Computed values

Calculations on MgTl2C2 [P-3m1] with PET-OMAD-S (machine-learned potential) yield a G_Hill of 16.98 GPa, a VRH Young's modulus of 46.70 GPa, a C11 of 133.3 GPa, a C12 of 68.49 GPa, a C13 of 44.40 GPa and a C33 of 55.99 GPa.

With LDA, we obtain for FeSi-type RuSi [P2_13] a G_Hill of 110.6 GPa, a VRH Young's modulus of 287.2 GPa, a C11 of 334.4 GPa, a C12 of 188.5 GPa and a C44 of 146.3 GPa.